Computed values

| formula | symmetry | case | functional | surface energy [J/m2] |
|---|---|---|---|---|
| Zr5N2 | C2/c | (310) surface | r2SCAN+rVV10 | 2.2 |